DFT results

1. α-cristobalite SiO2(101) slab bearing 4.9 single silanols (≡Si-OH) per square nanometer of surface, band of the Si-O stretch of OH bonded to Si (mixed with the motion of the slab's own bonds; one mode per cell) at the reacting site before the step O-HfCl3* + H2 → O-HfHCl2* + HCl (earlier: HfCl4 binds at O-H and loses Cl as HCl), slab model with a cell area of 1.6 nm²: HSE06-D3(BJ) (remark: not checked against measurements) integrated IR absorption intensity per cell, polarised along the surface normal 26 km/mol